Task: estimate the DFT (r2SCAN) result for W [Im-3m] (in compression along [111], other stresses relaxed) (remark: past the first instability in r2SCAN).
Answer: true compressive stress (at 30% compressive strain) 536.4 GPa

Task: estimate the r2SCAN+rVV10 on r2SCAN geometries result for the recoil ejection of GeH2 from the surface of (100)-oriented Si0.5Ge0.5 (2×1 reconstruction, starting termination of one H per dimer atom, subsequent HCl uptake of 4.9 nm⁻²) (kick along the outward normal to the group GeH2 as a whole, which has 1 Ge-Si and 1 Ge-Ge bonds to the surface and whose Ge lies 3.36 Å below the highest atom, 1.22 nm² cell at 0 K) (remark: not checked against measurements).
Answer: frozen-atom removal energy (to take neutral GeH2 far away with every atom frozen) 4.64 eV

Task: estimate the PBEsol (partly with r2SCAN force constants) + T-matrix and Boltzmann transport result for a substitutional Al impurity at the In site in indium gallium zinc oxide (ZnInGaO4) [R3m, rhombohedral] (ordered model, neutral, averaged over directions) (remark: the same calculation in r2SCAN missed its lab check; the real, disordered material conducts heat much less well).
Answer: lattice thermal conductivity at 300 K (1e17 defects/cm³) 23.2 W/(m K), lattice thermal conductivity at 300 K (1e18 defects/cm³) 23.2 W/(m K), lattice thermal conductivity at 300 K (1e19 defects/cm³) 23.0 W/(m K), lattice thermal conductivity at 300 K (1e20 defects/cm³) 21.5 W/(m K) and lattice thermal conductivity at 300 K (1e21 defects/cm³) 15.1 W/(m K)

Task: estimate the HSE06 on r2SCAN geometries result for a Zn atom (bonded to 3 O and 1 H; to 4 O without the defect; 1.78 Å from the defect) at an O vacancy holding two H (charge +2; as one H on metal and a hydroxyl; the missing O was bonded to 1 Ga and 3 Zn; nearest metals Ga at 1.7 Å, Zn at 2.0 Å, Zn at 2.1 Å, Zn at 2.4 Å and Ga at 3.3 Å) in amorphous In-Ga-Zn oxide (In:Ga:Zn = 1:3:6) (remark: such values missed their lab check; a learned potential made the glass; includes a lasting rearrangement of the glass; the sign means little, as η is near 1).
Answer: quadrupole coupling C_Q of ⁶⁷Zn 29.0 MHz

Task: estimate the r2SCAN with spin–orbit coupling + Boltzmann transport with a constant mean free path result for osmium (Os) [P63/mmc, hexagonal] (r2SCAN structure) (remark: not checked against measurements).
Answer: transverse orbital magnetoresistance Δρ/ρ (averaged over three axes, with field times mean free path at 100 T nm) 0.23 %, transverse orbital magnetoresistance Δρ/ρ (averaged over three axes, with field times mean free path at 1000 T nm) 9.7 %, longitudinal orbital magnetoresistance Δρ/ρ (averaged over three axes, with field times mean free path at 100 T nm) 0.044 % and longitudinal orbital magnetoresistance Δρ/ρ (averaged over three axes, with field times mean free path at 1000 T nm) 2.1 %

Task: estimate the CCSD(T)//PBE0-D3(BJ) result for the gas-phase reaction Fe(C2Me2)(CO)4 → Fe(C2Me2)(CO)3 + CO (C2Me2: 2-butyne) (remark: a large T1 diagnostic).
Answer: bond dissociation enthalpy at 298 K 70.3 kJ/mol

Task: estimate the PBE0-D3(BJ)/SMD//B3LYP-D4 result for the aqueous cleavage of the Si-O bond of SiF3-OH by OH⁻ (3 further explicit waters, etchant at 1 mol/L, associative path) (remark: this method missed its lab check).
Answer: Gibbs energy of the reactant complex relative to the separated reactants (25 °C) -45.8 kJ/mol, Gibbs energy of the first transition state relative to the separated reactants (Si-O forms and 2 H transfers, 25 °C) -2.9 kJ/mol, Gibbs energy of the first intermediate relative to the separated reactants (adduct, 25 °C) -70.0 kJ/mol, Gibbs energy of the second transition state relative to the separated reactants (Si-O forms, 25 °C) -27.8 kJ/mol, Gibbs energy of the second intermediate relative to the separated reactants (adduct, 25 °C) -30.7 kJ/mol and Gibbs energy of the third transition state relative to the separated reactants (2 H transfers, 25 °C) -4.2 kJ/mol

Task: estimate the transition-state theory on r2SCAN+rVV10 (no better than guessing on published processes) result for the initial uptake of bis(ethylcyclopentadienyl)ruthenium after the inhibitor benzotriazole (100 Pa; a layer with a one-molecule gap in each cell wherever it stays) on bare Ru(0001) versus methylated amorphous SiO2 (a model of SiOCH), with 2.8 Si-CH3 and 1.4 OH per nm² (precursor at 10 Pa) (remark: this method missed its lab check on sticking probabilities; first steps on ideal surfaces, not a film's selectivity; one patch of a glass that a learned potential made; the limits are for a further step that takes 1 s or no time; the slab may have a lower form; this approach missed its lab check on selectivity; uptake on Ru(0001) may be too high; uptake on SiOCH may be too high).
Answer: lower limit of log10 of the uptake rate on Ru(0001) over that on SiOCH (150 °C) 18.8 and upper limit of log10 of the uptake rate on Ru(0001) over that on SiOCH (150 °C) 22.8

Q: What does LAK on r2SCAN geometries give for an O atom (bonded to 3 In; 1.89 Å from the defect) at an O vacancy (charge +2; the missing O was bonded to 4 In; nearest metals In at 2.0 Å, In at 2.1 Å, In at 2.3 Å, In at 2.6 Å and In at 3.4 Å) in amorphous indium zinc oxide with an atomic In:Zn ratio of 2:1 (remark: such values missed their lab check; a learned potential made the glass)?
A: The quadrupole coupling C_Q of ¹⁷O is 5.07 MHz.

Q: What does transition-state theory on PBE0-D3(BJ) on r2SCAN+rVV10 geometries give for one H2O molecule in amorphous SiCN:H dielectric whose H atomic fraction is 21% (represented by Si46N32C26H28) (remark: not checked against measurements; the glass is a bond-switching model; for the intact gas, which may also react with the glass; may be too low, as a cell with no path isn't counted; uncertain by an order of magnitude or more; a real film may be far more permeable; in some cells a lower path may be missing)?
A: The log10 of the permeability in mol/(m s Pa) (dilute gas, 200 °C, median over 4 cells) is -25.8 and the log10 of the permeability in mol/(m s Pa) (dilute gas, 400 °C, median over 4 cells) is -22.7.

Q: What does TASK on r2SCAN+rVV10 geometries give for hexagonal MoSe2 (2H, P63/mmc) with 12.5% Re occupancy of the Mo site (2.0×10²¹ Re atoms/cm³) (bulk layered crystal, periodic array of neutral dopants, at the undoped r2SCAN+rVV10 lattice, no spin-orbit coupling) (remark: the same calculation in HSE06 missed its lab check)?
A: The optical effective mass (undoped host with as many electrons in rigid bands) is 0.869 m_e and the unscreened plasma energy (undoped host with as many electrons in rigid bands) is 1.79 eV.

Q: What does B2GP-PLYP-D3(BJ)//ωB97X-D3(BJ) give for the SnBr⁺ + H + 2e⁻ channel in electron ionization of gaseous SnHBr (remark: not checked against measurements)?
A: The thermochemical threshold energy at 0 K is 9.45 eV.

Q: What does r2SCAN+rVV10 give for an MFM capacitor at 0 V (ferroelectric: tetragonal P4mm PbTiO3 (001), both electrodes: Pt (001)) (25 cation planes thick, ending in PbO, fcc Pt strained to fit the film, abrupt single-domain model, planes counted from the interface that the polarization points away from) (remark: not checked against measurements)?
A: The out-of-plane polar cation-anion offset in cation plane 1 is 0.47 Å, the out-of-plane polar cation-anion offset in cation plane 2 is 0.32 Å, the out-of-plane polar cation-anion offset in cation plane 3 is 0.46 Å, the out-of-plane polar cation-anion offset in cation plane 4 is 0.33 Å, the out-of-plane polar cation-anion offset in cation plane 5 is 0.46 Å and the out-of-plane polar cation-anion offset in cation plane 6 is 0.33 Å.

Q: What does hybrid DFT (HSE06) give for a hafnium–oxygen divacancy in ordered Hf0.5Zr0.5O2 [Pc, monoclinic] (polar orthorhombic phase, Hf and Zr in alternate (001) planes, charge -3, spin 1/2, on the O site with 2 Hf and 1 Zr at a mean 2.11 Å, about C1 symmetry, nucleus: O with 2 Hf at 2.05 to 2.25 Å and 2 Zr at 2.15 to 2.27 Å, 5.44 Å from the atom with the most spin)?
A: The isotropic ¹⁷O hyperfine coupling a is -11.9 MHz, the axial ¹⁷O hyperfine coupling b (A∥ = a + 2b) is -1.49 MHz, the quadrupole coupling eQVzz/h of ¹⁷O is -1.11 MHz, the field-gradient asymmetry η is 0.65, the net spin on the atom (in its Voronoi cell) is 0.011 electrons and the net s spin on the atom (in its PAW sphere) is 0.001 electrons.

Task: estimate the DFT (r2SCAN) result for a single interstitial Au atom in a-As2Se3 (charge +1, mean over cells) (remark: this method missed its lab check; a learned potential made the glass; the guest binds to a flaw of the glass in some cells).
Answer: barrier to migrate 10 Å from its lowest site 0.88 eV

Task: estimate the r2SCAN+rVV10 result for 2,4-dimethyl-1,3-pentadiene adsorbed on hydroxylated α-Al2O3(0001), with 15.3 bridging OH per nm² (coverage 0.73 per nm², intact).
Answer: shortest nonbonded distance from adsorbate C to surface H 2.37 Å

Q: What does r2SCAN+rVV10//rev-vdW-DF2 give for AlCpI adsorbed on Al-terminated θ-CuAl2(001) (remark: the same calculation in rev-vdW-DF2 missed its lab check)?
A: The formation energy (against Al(s), CH4(g), HI(g) and H2(g)) is 4.34 eV.

Q: What does r2SCAN+rVV10 give for the reaction H* + H* → H2(g) (recombinative desorption) at neighbouring atoms of two dimers in one row (Si-H and Si-H) on otherwise clean Si(001)-(2×1) with one As substituent in the nearest equivalent top site unbonded to the site (2.36 nm² cell) (remark: a bare dimer is flat rather than buckled in some state)?
A: The zero-point correction to the activation barrier is -0.10 eV and the zero-point correction to the reaction energy (to the separated products) is -0.16 eV.

Task: estimate the PBEsol on rescaled r2SCAN geometries result for a freestanding 3.05-nm-thick (001)-oriented thin film of titanium aluminide (TiAl) [P4/mmm, tetragonal] (indices of the four-atom cell, 15 atomic layers, both faces Al-terminated) (remark: this method missed its lab check on elements' work functions).
Answer: work function 4.17 eV

Q: What does rev-vdW-DF2 give for Ta(CH3)3Cl adsorbed on the N-terminated (10-11) surface of ε-TaN (remark: some starts fell apart, so it may be short-lived)?
A: The C-H bond length within the adsorbate is 1.15 Å and the Ta-Cl bond length within the adsorbate is 2.52 Å.

Task: estimate the HSE06 on r2SCAN geometries result for an O atom (bonded to 2 Ga and 1 Zn; 1.70 Å from the defect) at interstitial H (charge +1; as a hydroxyl; nearest metals Zn at 2.3 Å, Zn at 2.5 Å, In at 2.7 Å, Ga at 2.9 Å and Ga at 3.0 Å) in In-Ga-Zn oxide (amorphous, 2:2:1 metal atomic ratio) (remark: such values missed their lab check; a learned potential made the glass; includes a lasting rearrangement of the glass).
Answer: quadrupole coupling C_Q of ¹⁷O -3.74 MHz

Q: What does rev-vdW-DF2//r2SCAN+rVV10 give for initially bare Si(100), with buckled dimers (p(2×2)), after adsorbing 6.8 HCl per nm² (1.18 nm² cell) (remark: a rebuilt layer, which a real surface needn't reach; r2SCAN+rVV10 missed its lab check on level shifts)?
A: The shift of the vacuum level from the unmodified surface (against the potential deep in the slab) is 0.44 eV.

Q: What does LDA on r2SCAN+rVV10 geometries give for a shorted capacitor of wurtzite AlN (0001) between Ti-ended TiN(111) electrodes (16 cation planes thick, rock-salt TiN strained to fit the film, abrupt single-domain model) (remark: the same calculation in HSE06 missed its lab check; sensitive to spin)?
A: The electron barrier (interface that the polarization points away from) is 1.93 eV, the electron barrier (interface that the polarization points toward) is 2.19 eV, the hole barrier (interface that the polarization points away from) is 2.39 eV and the hole barrier (interface that the polarization points toward) is 2.14 eV.

Q: What does ωB97M-V//PBE0-D3(BJ) give for the gas-phase reaction Zn(acac)2(OMe2) → Zn(acac)2 + Me2O (acac: acetylacetonato) (remark: not checked against measurements; a ligand is only loosely held)?
A: The bond dissociation enthalpy at 298 K is 25.9 kJ/mol, the Gibbs energy of reaction at 298 K and 1 bar is -17 kJ/mol, the Gibbs energy of reaction at 500 K and 1 bar is -50 kJ/mol and the Gibbs energy of reaction at 700 K and 1 bar is -82 kJ/mol.

Q: What does DFT (r2SCAN) give for the asymmetric 78° (5 1 3)/(-5 2 1) bicrystal boundary in NiSi (MnP prototype)?
A: The radius of the largest interstitial hole, to the nearest nucleus is 2.19 Å.

Q: What does ωB97M-V//ωB97X-D3(BJ) give for the gas-phase reaction MoO2Cl2 + C6H5OH → MoO(OC6H5)(OH)Cl2 (second reactant: a molecular model of a phenolic hydroxyl; surface modeled: an oxidised carbon mask, or a resist)?
A: The Eckart tunneling factor at the highest transition state (100 °C) is 4.2, the Eckart tunneling factor at the highest transition state (200 °C) is 2.3, the Eckart tunneling factor at the highest transition state (300 °C) is 1.7 and the Eckart tunneling factor at the highest transition state (400 °C) is 1.5.

Task: estimate the rev-vdW-DF2//r2SCAN+rVV10 result for the reaction O-H* + MoCl5 → O-MoCl4* + HCl on a-WO3 with 4.1 OH/nm² (W native oxide model) (1.46 nm² cell) (remark: not checked against measurements; one patch of a glass that a learned potential made).
Answer: reaction energy (from the separated reactants to the adsorbed products) -0.12 eV, reaction energy (from the separated reactants to the separated products) 0.22 eV, reaction energy (from the separated reactants to the separated products, with the surface annealed) 0.15 eV and desorption energy of the gaseous product 0.34 eV

Q: What does ωB97M-V/SMD//B3LYP-D4 give for wet-chemical oxidation by aqueous HO2⁻ of the Ge-H bond in GeH(GeH3)(OH)-H (cluster model for germanium) (3 further explicit waters, etchant at 1 mol/L, multistep oxidation) (remark: this method missed its lab check; no saddle was found, so a constrained structure stands in for it)?
A: The electronic energy of the first transition state relative to the separated reactants (Ge-O forms) is -21.0 kJ/mol.

Task: estimate the RPBE//r2SCAN+rVV10 result for the etch step *ReO2 + *O → ReO3(g) (the Re is an adatom, and takes O from the terrace) on Re(0001) with its terrace covered by 1.0 O per nm² (1.05 nm² cell) (remark: not checked against measurements; a higher saddle may lie on the way; the open-shell product is less sure).
Answer: overall barrier (largest rise from any state to a later one, desorption included) 3.80 eV

Q: What does rev-vdW-DF2 give for an R-type MoSe2 homobilayer midway between the AbA BcB and AbA CaC registries (sites lettered from the bottom, anions in capitals, in an applied vertical field D/ε0, positive upward, atoms held fixed) (remark: not checked against measurements)?
A: The energy relative to AbA BcB stacking at -2 V/nm is 17.93 meV per unit cell, the energy relative to AbA BcB stacking at -1 V/nm is 17.67 meV per unit cell, the energy relative to AbA BcB stacking at -0.4 V/nm is 17.51 meV per unit cell, the energy relative to AbA BcB stacking at 0 V/nm is 17.40 meV per unit cell, the energy relative to AbA BcB stacking at 0.4 V/nm is 17.28 meV per unit cell and the energy relative to AbA BcB stacking at 1 V/nm is 17.11 meV per unit cell.

Q: What does transition-state theory on optB88-vdW//r2SCAN+rVV10 give for the reaction MoCl5 → MoCl4* + Cl* at a full inhibitor layer of (dimethylamino)trimethylsilane (bound by SiMe3(NMe2) + H* → SiC3H9* + C2H7N; 2.5 per nm²) on disordered RuO2 layer on Ru(0001), with 3.8 OH per nm² (a model of ruthenium's native oxide) (1.57 nm² cell, gas at 10 Pa) (remark: not checked against measurements; its electronic state is in doubt; one patch of a glass that a learned potential made; the top may be a constrained point on the way into the layer; with estimated vibrations)?
A: The Arrhenius activation energy of the reaction from the adsorbed state (400 °C) is 1.06 eV, the log10 of the rate constant of the reaction from the adsorbed state in s⁻¹ (400 °C) is 3.1, the log10 of the reverse rate constant in s⁻¹ (400 °C) is 7.7 and the log10 of the forward rate per site in s⁻¹, ignoring the reverse reaction (400 °C) is -4.6.

Task: estimate the hybrid DFT (HSE06) result for two H sitting in one O vacancy of amorphous In-Ga-Zn oxide having In:Ga:Zn = 2:3:1 (mean over sites) (remark: a learned potential made the glass; not checked against measurements; in r2SCAN it would probably ionise first at some sites; a larger cell would probably lower r2SCAN's barrier at some sites).
Answer: lowest single-hop barrier (charge 0, from two H on metals to H2) 1.43 eV